Q: What does r2SCAN+rVV10 give for the (010) surface of orthorhombic MnSbS2Cl in No. 62 (7.5 Å thick) (remark: not the ground state)?
A: The net spin moment is 1.00 μB/atom.

Task: estimate the HSE result for the (110) surface of tetragonal Co2PtPd in No. 123 (5.6 Å thick) (remark: doubtful: the cells may be in different spin or electronic states, so their differences needn't come from the stated change).
Answer: net spin moment 1.38 μB/atom

Task: estimate the HISS result for hexagonal UPtGa in No. 189.
Answer: net spin moment 0.73 μB/atom
In the lab, UPtGa (P-62m) shows a saturation moment per atom of 0.4 μB (Fe2P type, polycrystal, 4.2 K, spontaneous moment).

Task: estimate the HSE result for the (110) surface of RhNi4 in I4/m (7.9 Å film) (remark: doubtful: the cells may be in different spin or electronic states, so their differences needn't come from the stated change).
Answer: net spin moment 0.93 μB/atom

Q: What does GGA-PBEsol give for the (100) surface of tetragonal ErCu2Si2 in No. 139 (3.9 Å thick)?
A: The net spin moment is 0.52 μB/atom.

Q: What does HSE give for the (110) surface of cubic Rh2NiAl in No. 225 (10.4 Å thick)?
A: The net spin moment is 0.51 μB/atom.

Task: estimate the GGA-PBEsol result for MnFe3Pt in Fmm2 (remark: doubtful: the cells may differ in a second way, such as a distortion that only some of them made, so their differences needn't come from the stated change).
Answer: net spin moment 2.15 μB/atom

Q: What does GGA-PBEsol give for the (10-10) surface of hexagonal Mn2Ge in No. 194 (3.6 Å thick)?
A: The net spin moment is 1.91 μB/atom.

Q: What does HSE give for the (100) surface of orthorhombic CoVO4 in No. 63 (8.1 Å thick) (remark: doubtful)?
A: The net spin moment is 0.22 μB/atom.

Task: estimate the r2SCAN+D3(BJ) result for a free-standing 2D crystal of monoclinic Zr2VS4Te2 in No. 8 (1-layer slab).
Answer: net spin moment 0.17 μB/atom

Q: What does GGA-PBEsol give for a (110) surface slab of InMnI3 (~8 Å thick, indexed on the ordered crystal's axes) (remark: not the ground state)?
A: The net spin moment is 1.00 μB/atom.

Task: estimate the HSE result for the (001) surface of Rh2Ni in Pmmn (15.5 Å film).
Answer: net spin moment 0.89 μB/atom

Q: What does WC give for the (110) surface of Y2CoAl in P4/mmm (9.6 Å film)?
A: The net spin moment is 0.08 μB/atom.

Task: estimate the EV93 result for the (001) surface of monoclinic MnAu2Ag6 in No. 12 (18.1 Å thick).
Answer: net spin moment 0.48 μB/atom

Q: What does GGA-PBEsol give for the (10-10) surface of hexagonal Sc3FeIn3Ge2 in No. 189 (6.1 Å thick)?
A: The net spin moment is 0.22 μB/atom.

Q: What does r2SCAN+rVV10 give for Fe2Al in I41/amd?
A: The net spin moment is 1.66 μB/atom.

Task: estimate the GGA-PBEsol result for the (11-20) surface of rhombohedral Ru2Co3Ni2 in No. 160 (6.4 Å thick).
Answer: net spin moment 0.88 μB/atom

Task: estimate the HSE result for the (110) surface of Mg2Sc3Ni2 in Cmmm (3.6 Å film).
Answer: net spin moment 0.30 μB/atom

Task: estimate the r2SCAN+rVV10 result for a sheet of Co3NiO8 in R-3m (1 layer).
Answer: net spin moment 0.25 μB/atom

Task: estimate the r²SCAN result for the (100) surface of Co2Pt in C2/m (3.9 Å film).
Answer: net spin moment 1.58 μB/atom

Task: estimate the r²SCAN result for tetragonal RbCo2Se2 in No. 139 (remark: doubtful: it relaxed to a cell whose proportions differ from the given one's by over 8%).
Answer: net spin moment 0.99 μB/atom

Task: estimate the HISS result for the (110) surface of tetragonal RuFe2Al3 in No. 123 (6.2 Å thick) (remark: doubtful: the cells may be in different spin or electronic states, so their differences needn't come from the stated change).
Answer: net spin moment 0.80 μB/atom

Q: What does HSE give for the (101) surface of tetragonal Mg2TiAu3 in No. 123 (6.0 Å thick)?
A: The net spin moment is 0.26 μB/atom.

Task: estimate the GGA-PBEsol result for the (001) surface of scheelite-type EuMoO4 (5.8 Å thick).
Answer: net spin moment 1.17 μB/atom

Task: estimate the AM05 result for the (11-20) surface of hexagonal CoCu3 in No. 187 (7.5 Å thick).
Answer: net spin moment 0.41 μB/atom

Q: What does vdW-DF2 give for the (100) surface of perovskite InCrO3 (10.7 Å thick) (remark: not the ground state)?
A: The net spin moment is 0.60 μB/atom.

Task: estimate the r²SCAN result for the (001) surface of tetragonal Ni8Al in No. 139 (3.5 Å thick).
Answer: net spin moment 0.55 μB/atom

Q: What does LDA give for the (111) surface of cubic Fe in No. 225 (11.8 Å thick) (remark: doubtful)?
A: The net spin moment is 0.00 μB/atom.

Q: What does GGA-PBEsol give for YbGdCu4 in I-4m2 (remark: 4f moments left out)?
A: The net spin moment is 1.19 μB/atom.

Q: What does GGA-PBEsol give for the (110) surface of tetragonal Mn2GaGe in No. 107 (7.7 Å thick) (remark: doubtful)?
A: The net spin moment is 0.02 μB/atom.

Task: estimate the GGA-PBEsol result for the (001) surface of monoclinic TiTaO4 in No. 13 (5.0 Å thick).
Answer: net spin moment 0.07 μB/atom

Q: What does HSE give for the (101) surface of tetragonal Cu2CoBr4 in No. 121 (9.9 Å thick)?
A: The net spin moment is 0.43 μB/atom.